* alpha-Al₂O₃ (R-3c, #167), C–Si complex (C_O–Si_Al), charge +2, spin 1/2, about C1 symmetry, nucleus: O with 1 Si at 1.78 Å and 3 Al at 1.86 to 2.13 Å, 2.63 Å from the atom with the most spin: r2SCAN on HSE06 geometries (remark: the sign means little, as η is near 1) ¹⁷O quadrupolar coupling constant CQ 3.39 MHz
* RuTi (Pm-3m, #221), Au diffusing by the vacancy mechanism, on Ti's site, paired with a vacancy of Ti, rich limits set by the pure elements or spontaneous vacancies, ignoring other compounds: PBEsol on r2SCAN geometries (remark: the same calculation in r2SCAN missed its lab check; may not be converged with the cell's size; an upper bound; diffusion in real samples may be far faster) activation energy for diffusion including vacancy formation in the ruthenium-rich limit 5.22 eV, activation energy for diffusion including vacancy formation in the titanium-rich limit 6.73 eV
* bare monoclinic HfO2(001), C atom (in C5HF6O2; bonded to O and 2 C, and to O of the surface) of reacted hexafluoroacetylacetone (enol) (split into C5HF6O2 (on Hf and O) and H (on O)), coverage 0.95 per nm²: r2SCAN on r2SCAN+rVV10 geometries (remark: the surface is metastable, as it has a lower form; other products may be lower) ground-state QTAIM charge of C 1.21 e, Q_Bader of C (final state, incl. core-hole charge) 0.08 e, ΔN_Bader of the adsorbate (core-hole state minus ground state, overestimates charge transfer) 0.71
* Al(CH₃CH(CH₂)CH₃)Cl₂ on Al-terminated D0_23 ZrAl₃(110): rev-vdW-DF2 shortest aluminum-aluminum bond from adsorbate to surface 2.93 angstrom, smallest bond length between Al of the adsorbate and Zr of the surface 2.93 angstrom, smallest bond length between Cl of the adsorbate and Al of the surface 2.32 angstrom, intra-adsorbate Al–C bond length 1.99 angstrom, internal C-C bond length of the adsorbate 1.53 angstrom, longest Al-Cl bond length in the adsorbate 2.45 angstrom
* (110)-oriented rutile TiO₂ with a bare surface, ligand transfer O* + BF3 → O-BF2* + F*, which hands F to a top Ti atom (originally bonded to 5 O), 1.15 nm² cell: r2SCAN+rVV10 (remark: sensitive to the slab's thickness) zero-point energy correction to the pre-reaction adsorption energy 0.06 eV, ZPE(product) − ZPE(separated reactants) 0.03 eV
* SiFI₃* → SiFI₂* + I* on Co/Si-terminated CoSi₂(110): rev-vdW-DF2 (remark: not checked against measurements) energy of reaction with all species adsorbed separately -1.51 eV
* monoclinic ZrO₂ (P2₁/c, #14), Nb–Sr complex (Nb_Zr–Sr_Zr), charge 0, spin 1/2, about C1 symmetry, nucleus: Zr with 7 O at 2.04 to 2.32 Å, 3.91 Å from the atom with the most spin: HSE06 (remark: this charge is never the stable one; the isotropic part lacks core polarization) b(⁹¹Zr) (axial hf coupling, A∥ = a + 2b) -3.48 MHz
* SiO₂ (P4₂/mnm, #136), rutile-type structure, in tension along [110], other stresses relaxed: r2SCAN (remark: past the first instability in r2SCAN) tensile Cauchy stress σ at a strain of 5% 22.7 GPa, tensile Cauchy stress σ at a strain of 7.5% 29.4 GPa, tensile Cauchy stress σ at a strain of 10% 33.3 GPa, tensile Cauchy stress σ at a strain of 12.5% 35.2 GPa, tensile Cauchy stress σ at a strain of 15% 35.8 GPa, tensile Cauchy stress σ at a strain of 17.5% 35.0 GPa
* zinc-blende ZnS(110), with one H2S for each top Zn, a third of them split into SH and H, band of the antisymmetric Hf-Cl stretch of Cl bonded to Hf (one mode per cell) at the reacting site after the step S-H* + HfCl4 → S-HfCl3* + HCl, 1.2 nm² cell: PBEsol (remark: not checked against measurements; the product may have lower forms; rough, from few k-points) in-plane IR intensity per cell (x + y) 170 km/mol
* aqueous oxidation of the Si-H bond of Si(OSiH3)2(SiH3)-H (a cluster model of silicon's native oxide) by H2O2 with F⁻, 3 further explicit waters, etchant at 1 mol/L, its parts already together, multistep oxidation: r2SCAN-D4/SMD//B3LYP-D4 (remark: this method missed its lab check; the change with temperature is unreliable) lg(k/s⁻¹) per bond from Eyring theory at 80 °C and c(preassociated etchant) = 1 mol/L 4.9
* water-induced Si–H scission in SiH(OH)₂-H under aqueous conditions, 3 further explicit waters, in pure water, associative path: ωB97M-V/SMD//B3LYP-D4 (remark: this method missed its lab check; in ωB97M-V/SMD it lies below a neighboring minimum, so is no barrier from that side) free energy of TS1 (Si–O formation with H transfer) relative to the isolated reactants at 25 °C 75.1 kJ/mol
* bare (10-10)-oriented AlN substrate, etch step *AlCl2 + HCl(g) → *AlCl2-Cl + H (on 1 N), where Cl is shared with Al (HCl splitting its H-Cl bond; once the site has reacted with 2 HCl), 0.93 nm² cell: r2SCAN+rVV10 (remark: the reference surface relaxed to a lower form; the site starts with other ligands than the equation's) slab valence band maximum (VBM) including surface states, relative to vacuum, before reaction -6.80 eV, pre-reaction lowest unoccupied energy level of the slab with respect to vacuum -3.59 eV